Computed values

Calculations on a surface Ti atom (bonded to 5 O, and to N of the adsorbate; 0.4 Å below the adsorbate-free surface's top heavy atom) beside the adsorbed product of the step SiH3* → SiH2* + H* (earlier: SiH3(NiPr2) dissociates at its bond to NiPr2) on clean anatase TiO$_2$(101) surface (surface coverage 0.86 nm⁻²) with r2SCAN ΔSCF on r2SCAN+rVV10 geometries (remark: its lab check passed, but had no case like this; its calibration, in a metal, may not carry over; the product may have lower forms; less sure for a transition metal in a compound) yield a Ti 2p3/2 BE (vs. E$_{vac}$ of the adsorbate-free surface, one-point calibration to experiment) of 462.73 eV.
With PBEsol ΔSCF on r2SCAN+rVV10 geometries, we obtain for a surface Ti atom (bonded to 5 N and H, and to Si of the adsorbate; 0.1 Å below the adsorbate-free surface's top heavy atom) beside the adsorbed product of the step Si2H6 → SiH3* + SiH3* on bare, unpassivated (100) TiN (surface coverage 0.86 nm⁻²) (remark: its lab check passed, but had no case like this; its calibration, in a metal, may not carry over; the product may have lower forms) a Ti 2p3/2 binding energy (referenced to the Fermi level, calibrated to one measured line) of 454.83 eV.